Task: estimate the LAK result for ZnSnN2 [Pmn21].
Answer: energy relative to the Pna21 order 102.1 meV/atom

Q: What does PW91 give for ZnGeN2 [Pmc21]?
A: The energy relative to the Pna21 order is 25.30 meV/atom.